Compound, Symmetry, System, Theory, Remark, Result
B1 MgO, -, "Mn_Mg, defect conc. 1E20/cm3, q = +2, 3 unpaired e⁻, excl. free-carrier scattering", r2SCAN + T-matrix and Boltzmann transport, this method missed its lab check on dopants that give free carriers; the defect's scattering is probably a little low; leaves out scattering by the defect's spin or reorientation, ⟨τph-def⁻¹⟩ at 2 THz (IFC perturbation only) 0.092 ns⁻¹; ⟨τph-def⁻¹⟩ at 3 THz (IFC perturbation only) 0.45 ns⁻¹; ⟨τph-def⁻¹⟩ at 4 THz (IFC perturbation only) 1.4 ns⁻¹; ⟨τph-def⁻¹⟩ at 6 THz (IFC perturbation only) 23 ns⁻¹; ⟨τph-def⁻¹⟩ at 8 THz (IFC perturbation only) 83 ns⁻¹; ⟨τph-def⁻¹⟩ at 12 THz (IFC perturbation only) 140 ns⁻¹
amorphous TiO2 with 4.1 OH per 100 Å² of surface, -, "reaction O-H* + MoCl5 → O-MoCl4* + HCl at a full inhibitor layer of trimethoxy(propyl)silane (bound by Si(nPr)(OMe)3 + H* → SiC5H13O2* + CH4O; 2.0 per nm²), 1.46 nm² supercell", r2SCAN+rVV10, "not checked against measurements; from a constrained structure, not a true saddle; one patch of a glass that a learned potential made", "ΔETS (vs. separated reactants) 0.07 eV; surface reaction barrier starting from the adsorbed state 0.86 eV; change in transition-state energy due to the inhibitor (inhibited − uninhibited, most favorable site on each) 1.05 eV"
a 4-layer stack of WSe2 in AbA BcB CbC BcB stacking, -, "sites lettered from the bottom, anions in capitals", rev-vdW-DF2, not checked against measurements, lattice constant (fixed at the monolayer value) 3.299 Å; binding energy per pair of adjacent layers 22.87 meV/Å^2; ΔV (top vacuum − bottom vacuum) -53.4 mV; out-of-plane 2D polarisation (positive upwards) -0.473 pC/m
a-InGaO (In:Ga = 1:5), -, "Ga atom (neighbours O at 1.82, 1.90, 1.97 and 1.98 Å; H at 1.74 Å; nearest metal Ga at 2.79 Å; 1.74 Å from the defect) at interstitial H (charge -1; as H on metal; nearest metals Ga at 1.7 Å, In at 2.0 Å, Ga at 3.1 Å, Ga at 3.2 Å and Ga at 3.2 Å)", HSE06 on r2SCAN geometries, such values missed their lab check; a learned potential made the glass; usually not the lowest form at this charge; includes a lasting rearrangement of the glass, ⁷¹Ga NMR quadrupolar coupling parameter C_Q -6.7 MHz; electric field gradient asymmetry parameter 0.50
uncovered (10-10) surface of beta-phase Si3N4, -, "etch step Cl2(g) → Cl (on 1 N) + Cl (on 1 Si), with the surface's N-Si parted (Cl2 breaking its Cl-Cl bond), 1.32 nm² surface cell", r2SCAN+rVV10, not checked against measurements, reaction energy from separated reactants to product -4.05 eV
clean TiN(100), -, "reaction WCl5 → WCl4* + Cl* at a full inhibitor layer of acetylacetone (enol) (bound by Hacac → C5H7O2* + ½ H2; 3.4 per nm²), 1.78 nm² supercell", rev-vdW-DF2//r2SCAN+rVV10, "not checked against measurements; the adsorbed precursor is ionized, so this holds only at about one per cell", surface reaction barrier starting from the adsorbed state 1.74 eV
RuAl, No. 221, "freestanding (110) thin film (t = 1.05 nm), 5 atomic layers thick, top surface covered by an ordered fluorine overlayer at 7.9 atoms nm⁻²", PBEsol on rescaled r2SCAN geometries, not checked against measurements, [E(slab + n F) − E(slab) − (n/2) E(F2)]/n without ZPE -3.57 eV
Ca3Ga5, No. 63, "r2SCAN-relaxed structure, a < b < c", LAK + Boltzmann transport with a constant mean free path, the same calculation in r2SCAN missed its lab check; so anisotropic that a polycrystal's value can lie far from the mean, apparent carrier concentration from the magnitude of the mean Hall coefficient at 295 K 1.35 ×10²² cm⁻³; μH/λ at 295 K (mean free path λ in nm) 1.43 cm2/V·s
clean AlN(10-10) surface, -, "etch step SF4(g) → 2 F (each on 1 Al) + SF2 (on 1 N) (SF4 breaking its S-F bond), 0.93 nm² surface cell", r2SCAN+rVV10, -, "calculated gap between the highest occupied and lowest unoccupied levels of the thin slab before reaction, including surface states 3.12 eV; calculated thin-slab band gap including surface states with the products adsorbed 3.21 eV"
polar orthorhombic (Pca21) Hf0.5Zr0.5O2 with B on 6.25% of the cation sites and compensating vacancies on 1.56% of the O sites, -, "stress-free, one quasi-random Hf15Zr15B2O63 cell, single domain, axis 1 the long one and 3 along the polarization as counted from fluorite", r2SCAN meta-GGA, not checked against measurements, elastic stiffness coefficient c11 (Voigt notation) 318 GPa; elastic stiffness coefficient c22 (Voigt notation) 360 GPa; elastic stiffness coefficient c33 (Voigt notation) 374 GPa; elastic stiffness coefficient c23 (Voigt notation) 119 GPa; elastic stiffness coefficient c13 (Voigt notation) 101 GPa; elastic stiffness coefficient c12 (Voigt notation) 116 GPa
sinoite (Si2N2O), -, "Zn_Si, most stable geometry for each charge state", DD-r2SCAN, the supercell may bias an open shell's anisotropy; not checked against measurements, "minimum principal component of the elastic dipole tensor, charge state -1, Fermi level at the valence band maximum (positive for expansion) 5.9 eV; intermediate principal component of the defect elastic dipole in charge state -1, Fermi energy at the valence-band maximum, positive for a defect that expands the host 13.0 eV; largest principal value of the elastic dipole tensor in charge state -1 with the Fermi level at the VBM (positive for lattice expansion) 15.0 eV"
amorphous In-Ga-Zn oxide (In:Ga:Zn = 5:1:3), -, "O atom (bonded to 3 In and 1 Zn; 3.12 Å from the defect) at an O vacancy holding two H (charge +2; as one H on metal and a hydroxyl; the missing O was bonded to 3 In and 1 Zn; nearest metals In at 2.0 Å, In at 2.5 Å, In at 2.6 Å, Zn at 2.6 Å and In at 3.6 Å)", HSE06 on r2SCAN geometries, such values missed their lab check; a learned potential made the glass, C_Q(¹⁷O) -1.38 MHz